Computed values

According to HISS, a Si dangling bond (backed by three Si, a centre of the Pb family) with N in place of the Si near the interface of SiO2 on Si0.75Ge0.25(110) pseudomorphic to Si (in the Si0.75Ge0.25, 0.8 Å away from interface 2) (remark: one site in one model; one charge is only metastable; the same calculation in HSE06 missed its lab check) has a (0/-2) charge transition level above the VBM of Si0.75Ge0.25 of 2.18 eV.